Simulation summary

Compound & Case & Theory & Remark & net per-cycle Si growth at 100 °C [atoms/nm²] & net per-cycle Ti growth at 100 °C [atoms/nm²] & net per-cycle Si growth at 200 °C [atoms/nm²] & net per-cycle Ti growth at 200 °C [atoms/nm²] & net per-cycle Si growth at 300 °C [atoms/nm²] & net per-cycle Ti growth at 300 °C [atoms/nm²] \\
\hline
thermal ALD process for TiSi₂ with a TiCl₄ dose, then a SiH₃CH₃ dose, on Si/Ti-terminated C54-TiSi₂(131) (cell axes a < b < c) & doses: 10 Pa for 2 s then 100 Pa for 10 s, with 5 s purges & a mean-field microkinetic model on optB88-vdW//rev-vdW-DF2 (worse than guessing on published processes) & this model missed its lab check; some by-products' volatility is assumed; saturation is unsure, as dense layers rebuild the surface; no growth of TiSi2, with solid C favoured; that may be false, as this functional puts deposition too far uphill & 0.00 & 0.00 & 0.00 & 0.00 & 0.00 & 0.00 \\